{"formula": "B2La2NiPtRh4", "sg": "I4/mmm, No. 139", "xc": "HSE", "density of states N(E) averaged over approximately E_F ± 0.2 eV [states/eV per atom]": 0.094, "VRH shear modulus G [GPa]": 64.39, "Young's modulus (Voigt–Reuss–Hill average) [GPa]": 172.3, "second-order elastic constant C11 [GPa]": 282.6, "second-order elastic constant C12 [GPa]": 138.9, "second-order elastic constant C13 [GPa]": 112.5}
{"formula": "CsCl-type FeSi", "case": "3 GPa", "xc": "HSE03", "remark": "doubtful: the average over energy may be far from the value at the Fermi level itself, and can even change the other way", "density of states N(E) averaged over approximately E_F ± 0.2 eV [states/eV per atom]": 0.061}
{"formula": "NbAl", "sg": "P213", "xc": "HSE", "density of states N(E) averaged over approximately E_F ± 0.2 eV [states/eV per atom]": 0.649}
{"formula": "MgYZnGe2", "sg": "P3m1", "xc": "r²SCAN", "density of states N(E) averaged over approximately E_F ± 0.2 eV [states/eV per atom]": 0.406, "direction-averaged ω_p [eV]": 4.745, "in-plane Drude plasma frequency [eV]": 4.734, "c-axis Drude plasma frequency [eV]": 4.767, "mean ρ_0 × λ over crystal directions [10⁻¹⁶ Ω m²]": 15.38, "in-plane ρ_0 × λ (⊥ c) [10⁻¹⁶ Ω m²]": 15.43}
{"formula": "Sr2Pd3", "sg": "Immm", "xc": "GGA-PBEsol", "density of states N(E) averaged over approximately E_F ± 0.2 eV [states/eV per atom]": 0.358, "VRH shear modulus G [GPa]": 27.38, "Young's modulus (Voigt–Reuss–Hill average) [GPa]": 72.75, "Voigt-Reuss-Hill Poisson ratio ν_VRH": 0.329, "longitudinal wave speed c_L in a polycrystal [km/s]": 3.846, "S-wave velocity of the polycrystalline material [km/s]": 1.942}
{"formula": "TiVAl2", "sg": "I4/mmm", "xc": "OFR2", "density of states N(E) averaged over approximately E_F ± 0.2 eV [states/eV per atom]": 0.651, "mean Fermi speed [10⁵ m/s]": 3.507}
{"formula": "MgNbGa2", "sg": "P4/mmm", "xc": "GGA-PBEsol", "density of states N(E) averaged over approximately E_F ± 0.2 eV [states/eV per atom]": 0.535, "mean Fermi speed [10⁵ m/s]": 5.361, "VRH shear modulus G [GPa]": 57.39, "Young's modulus (Voigt–Reuss–Hill average) [GPa]": 146.8, "second-order elastic constant C11 [GPa]": 156.2, "second-order elastic constant C12 [GPa]": 77.60}
{"formula": "FeGe2", "sg": "I4/mcm", "xc": "HSE", "density of states N(E) averaged over approximately E_F ± 0.2 eV [states/eV per atom]": 0.249, "spin polarization P close to the Fermi level [%]": 31.94, "max. atomic spin moment m_s [μB]": 2.678, "lab value": "ordered moment = 1 μB (for Fe, 4.2 K, approximate)"}